Calculated properties

Formula; Space group; System; Method; Remark; Result
Y₂SnC; No. 166; point defect Hᵢ×, 28-atom cell; r2SCAN+SOC; -; mean density of states in a window of roughly ±0.4 eV centred on EF 0.295 states/eV per atom
Hf₂Ge; No. 140; point defect Ir_Hf, 1 in 16; HSE12s; -; mean density of states in a window of roughly ±0.4 eV centred on EF 0.406 states/eV per atom
AuAg₁₅In₄; No. 123; -; EV93; -; mean density of states in a window of roughly ±0.4 eV centred on EF 0.299 states/eV per atom
Ti5TaIr2; P-4m2; Ru substituting for Ir, 1 in 8; r2SCAN; -; mean density of states in a window of roughly ±0.4 eV centred on EF 1.105 states/eV per atom
TiCuAl4; I4/mmm; W substituting for Ti, 1 in 4; rVV10; -; mean density of states in a window of roughly ±0.4 eV centred on EF 0.604 states/eV per atom
SnW₂MoS₈; No. 25; point defect Ta_W (site 1 of 2), 1 in 4; HSE06+D3(BJ); -; mean density of states in a window of roughly ±0.4 eV centred on EF 0.203 states/eV per atom
Ca₃ZnO; No. 166; point defect Al_Zn, 1 in 7; r2SCAN+rVV10; -; mean density of states in a window of roughly ±0.4 eV centred on EF 0.535 states/eV per atom
SrLaAg₁₀; No. 47; point defect Laᵢ×, 24-atom cell; r2SCAN; -; mean density of states in a window of roughly ±0.4 eV centred on EF 0.536 states/eV per atom
Mg₃Y₃Cu₂Ga; No. 189; point defect Zn_Mg, 1 in 9; PBEsol; -; mean density of states in a window of roughly ±0.4 eV centred on EF 0.675 states/eV per atom
Sc₂Pt₇RhIn₆; No. 6; -; PBEsol; doubtful: the cells may differ in a second way, such as a distortion that only some of them made, so their differences needn't come from the stated change; mean density of states in a window of roughly ±0.4 eV centred on EF 0.425 states/eV per atom
cubic Ti₂C; -; -; WC; -; mean density of states in a window of roughly ±0.4 eV centred on EF 0.540 states/eV per atom
Sr2Zn4GaSn3; P-4m2; -; HSE06; -; mean density of states in a window of roughly ±0.4 eV centred on EF 0.210 states/eV per atom
Zr3Hf2TiGeSi2; Amm2; -; PBEsol; -; "mean density of states in a window of roughly ±0.4 eV centred on EF 0.690 states/eV per atom; mixing enthalpy with respect to P6̄2m Zr₃Ti₃GeSi₂ and P6̄2m Zr₃Hf₃GeSi₂ 4.929 meV per atom"
NbW₃Si₈; No. 123; point defect v_Si× (site 4 of 4), 48-atom cell; PBEsol; -; mean density of states in a window of roughly ±0.4 eV centred on EF 0.301 states/eV per atom
CaRh2Ge2; P4/nmm; -; HSE06; -; mean density of states in a window of roughly ±0.4 eV centred on EF 0.367 states/eV per atom
ordered Ta₀.₂₅Nb₀.₇₅Pd₂; No. 71; -; r2SCAN; -; "mean density of states in a window of roughly ±0.4 eV centred on EF 0.574 states/eV per atom; Voigt–Reuss–Hill shear modulus 52.25 GPa; modulus of elasticity (Hill average) 144.8 GPa; ν_VRH 0.386; polycrystalline P-wave velocity 4.966 km/s; polycrystalline transverse sound velocity 2.138 km/s"